Simulation summary

Zr2Ga (P6_3/mmc), (10-10) surface plane, thickness t = 16.7 Å by r2SCAN+D3(BJ) => work function 3.69 eV
Cs2NaTiBr6 (Fm-3m), (110) surface plane, thickness t = 15.4 Å by DFT (PBEsol) => work function 4.06 eV
MoRu3Al2 (P4/mmm), (110) surface plane, thickness t = 8.4 Å by hybrid DFT (HSE06) => work function 4.79 eV
Sr4Mg3, (110) thin film, ca. 9 Å thick, outermost magnesium exchanged for calcium by DFT (r2SCAN) => work function 2.63 eV
Pt2AgZn2 (P4/mbm), (100) surface plane, thickness t = 11.0 Å by DFT (LDA) (remark: doubtful: the k-mesh, or the interpolation on it, may be too coarse) => work function 5.04 eV
CaMgIn (P4/nmm), (100) surface plane, thickness t = 4.4 Å by BEEF-vdW => work function 3.46 eV
Pd7SnP2 (Fmmm), (110) surface plane, thickness t = 4.0 Å by DFT (PBEsol) => work function 4.76 eV
Nb2WSi2 (P4/mbm), (100) surface plane, thickness t = 9.8 Å by DFT (LDA) => work function 4.62 eV
Hf3Ir2CuAl3 (P-62m), (10-10) surface plane, thickness t = 12.4 Å by v2-sregTM => work function 4.23 eV
Pt5Cu (P4/mmm), (110) surface plane, thickness t = 3.9 Å by r2SCAN+SOC => work function 5.64 eV
Pt3Ga (I4/mcm), (101) surface, 11.2 Å film by hybrid DFT (HSE06) => work function 5.13 eV
TaW2Mo (P4mm), (110) surface, 4.5 Å film by hybrid DFT (HSE06) => work function 4.60 eV